Simulation summary

compound	space group	method	elastic constant (C11) [GPa]	elastic constant (C12) [GPa]	elastic constant (C13) [GPa]	elastic constant (C22) [GPa]	elastic constant (C23) [GPa]	elastic constant (C33) [GPa]
BaTeF6	Fdd2	r2SCAN	68.0	16.8	26.2	78.9	19.6	44.7
VCrNiPt	Pmmm	r2SCAN	249	130	141	245	137	350